Computed values

(101) surface of α-cristobalite SiO2 with Si-CH3 groups at a coverage of 4.9 nm⁻², surface C atom (bonded to 3 H, and to W of the adsorbate; 1.2 Å above the adsorbate-free surface's top heavy atom) beside reacted WF6 (split into CH3F5W (with CH3 from the slab, with no bond to the surface) and F (on Si)), adsorbate coverage of 0.61 per nm² / r2SCAN+rVV10 (remark: other products may be lower) / shortest bond length C-H: 1.09 Å / longest bond length C-H: 1.10 Å / bond length C-W (to the adsorbate): 2.11 Å
bare monoclinic HfO2(-111), C atom (in C2H6N; bonded to 3 H and N; C-N 1.47 Å) of the adsorbed product of the step SiMe3(NMe2) → SiMe3* + NMe2*, coverage 0.76 per nm² / r2SCAN+rVV10 (remark: the product may have lower forms) / shortest bond length C-H: 1.08 Å / longest bond length C-H: 1.10 Å / height above the adsorbate-free surface's top heavy atom: 1.5 Å